{"compound": "orthorhombic B1 F7 Sn2", "space_group": "No. 62", "method": "r2SCAN+rVV10", "G [GPa]": 6, "E-modulus [GPa]": 17}